Task: estimate the ωB97M-V//ωB97X-D3(BJ) result for gaseous Cd(OH) (name: hydroxocadmium).
Answer: Cd 5s contribution to the orbital occupied by the extra electron at the optimized anion geometry 66 %, O 2p contribution to the orbital occupied by the extra electron at the optimized anion geometry 21 %, excess-electron MO fraction outside the free atoms' occupied AO shells (optimized anion) 10 % and r_rms (added-electron orbital, anion at its optimized geometry) 2.2 angstrom